At the DFT-PBEsol level, O at the Σ11 (113) symmetric tilt boundary about [1-10] in fcc Rh (1.19 at/nm² of solute) (remark: the same calculation in r2SCAN missed its lab check) shows a solute segregation energy from its most stable site in bulk Rh to the most favourable segregation site (negative for exothermic segregation) of -0.71 eV.